Compound & Space group & Case & Functional & Cell volume per atom [Å³ per atom] \\
\hline
CsAuHgTeSe & Pmma, no. 51 & (2+2) SL & PET-OMat-S (machine-learned potential) & 37.1 \\
Ti$_{6}$SnPb & F4$_{1}$32, no. 210 & (2+2) SL & DFT-PBEsol & 17.6 \\